Computed values

Crystal & Space group & System & Functional & Average nearest-neighbor distance ⟨d$_{NN}$⟩ [Å] & Vertical distance between the film's topmost and bottommost nuclei [Å] & Separation of the closest pair of atoms [Å] \\
\hline
(11$\bar{2}$0)-oriented hexagonal molybdenum monophosphide surface & P$\bar{6}$m2, hexagonal & slab thickness = 9.6 Å & DFT-PBEsol & 2.404 & 8.277 & 2.356 \\